Computed values

Calculations on Sr2CaF6 (I4/mmm) with HSE06 yield a calculated band gap Eg of 9.1 eV.
With r2SCAN+rVV10, we obtain for Ba2TiO4 (I4/mmm) a calculated band gap Eg of 2.2 eV.
Calculations on Sr3ONF (Imm2) with HSE06 yield a calculated band gap Eg of 2.5 eV.
Calculations on monoclinic CaHg3Cd3O6(OH)Cl (C2/m) with HSE06 yield a calculated band gap Eg of 2.0 eV.
With HSE06, we obtain for hexagonal LiReN2 (P63/mmc) a calculated band gap Eg of 0.8 eV.
In experiments on MgO (rocksalt, Fm-3m), the band gap is 7.5 eV (direct). With r2SCAN0, we obtain for cubic MgO (I-43m) a calculated band gap Eg of 6.3 eV.
With r2SCAN, we obtain for tetragonal Ni3Be2 (P4/mmm) a calculated band gap Eg of 0.0 eV.
Calculations on triclinic PbGa8Ti7O28 (P1) with HSE06 yield a calculated band gap Eg of 3.4 eV.
Calculations on hexagonal LiAg3Ge2O6 (P63/mcm) with HSE06 yield a calculated band gap Eg of 2.0 eV.
Calculations on rhombohedral NaInP2S6 (R3) with HSE06 yield a calculated band gap Eg of 3.0 eV.
Calculations on rhombohedral Mg13GeTe7Se7 (R3) (start: r²SCAN) with GW (G₀W₀@r2SCAN) yield a calculated band gap Eg of 2.5 eV.
With r2SCAN+rVV10, we obtain for trigonal CsY21B28Cl14 (P-3) a calculated band gap Eg of 0.0 eV.